First-principles data

* TaV4N5 in P-6m2, hexagonal: PET-OMat-S (machine-learned potential) formation energy -1.19 eV/atom
* Ca2Fe2OS2F2 in I4/mmm, tetragonal: PW91 (remark: doubtful: it includes the strain energy of another functional's geometry) formation energy -2.01 eV/atom
* SnSi7C8 in R3m, rhombohedral: SevenNet-l3i5 (machine-learned potential) formation energy -0.07 eV/atom
* BaSr2Nb3O9 in P4/mmm, tetragonal: PBEsol formation energy -2.97 eV/atom
* Y2FeAlO6 in Fm-3m, cubic: PBE formation energy -2.67 eV/atom
* Sb2GaP3 in P3m1, trigonal: PBE formation energy 0.07 eV/atom
* Ta6CN2 in P312, trigonal: LAK (remark: doubtful: it includes the strain energy of another functional's geometry) formation energy -0.84 eV/atom
* BaAl2TiO6 in R32: r2SCAN formation energy -2.99 eV/atom
* BaScGa8 in C2/m, monoclinic: PET-OMat-S (machine-learned potential) formation energy -0.32 eV/atom
* Mo4AlS8 in F-43m, cubic: PET-OMat-S (machine-learned potential) formation energy -0.88 eV/atom
* HfZrSnSe6 in P3m1, trigonal: LDA (remark: doubtful: it includes the strain energy of another functional's geometry) formation energy -1.00 eV/atom
* BaSrZrPbO6 in Pmmm: r2SCAN formation energy -2.72 eV/atom
* SnSi6C3 in Cm: PET-OMAD-S (machine-learned potential) formation energy 0.40 eV/atom
* Pt5InP in P4/mmm: r2SCAN (remark: doubtful: it includes the strain energy of another functional's geometry) formation energy -0.50 eV/atom
* Mg2CdZnTe4 in P3m1, trigonal: PET-OMAD-S+D3(BJ) (machine-learned potential) formation energy -0.51 eV/atom
* Mo2PtNi in P2/m, monoclinic: PBE formation energy 0.02 eV/atom
* MoGeHf in I4mm, tetragonal: MACE-MPA-0 (machine-learned potential) formation energy -0.30 eV/atom
* InGa3Al2As6 in P3m1, trigonal: SCAN (remark: doubtful: it includes the strain energy of another functional's geometry) formation energy -0.43 eV/atom
* SnW3Se6Te2 in Pm, monoclinic: PBE (remark: doubtful: it includes the strain energy of another functional's geometry) formation energy -0.15 eV/atom
* Pb3STe2 in P-3m1, trigonal: PBE formation energy -0.44 eV/atom
* VSbO3 in P4mm: LDA (remark: not the ground state; doubtful: it includes the strain energy of another functional's geometry) formation energy -1.96 eV/atom
* VCoSi in Pnma, orthorhombic: PET-OMat-S (machine-learned potential) formation energy -0.59 eV/atom
* SnGe3Si2N8 in Pm, monoclinic: PBE (remark: doubtful) formation energy -0.26 eV/atom
* La2TiScO6 in R-3, rhombohedral: PBEsol formation energy -3.46 eV/atom
* Zr4Sn2CN in P-3m1, trigonal: SCAN (remark: doubtful: it includes the strain energy of another functional's geometry) formation energy -1.09 eV/atom
* Sc2Ga in P63/mmc, hexagonal: r2SCAN formation energy -0.55 eV/atom
* LaLiOS in P4/nmm: r2SCAN (remark: doubtful: it includes the strain energy of another functional's geometry) formation energy -2.77 eV/atom
* WMoS2Se2 in P-6m2, hexagonal: r2SCAN (remark: doubtful: it includes the strain energy of another functional's geometry) formation energy -0.79 eV/atom
* V2WCN2 in Pm, monoclinic: SevenNet-l3i5 (machine-learned potential) formation energy -0.51 eV/atom
* GeZrO3 in P4mm, tetragonal: PBEsol formation energy -2.30 eV/atom
* MgGeO2 in P4/nmm: r2SCAN+rVV10 formation energy -1.80 eV/atom
* GeGa2S4 in I-4m2: MACE-MPA-0 (machine-learned potential) formation energy -0.32 eV/atom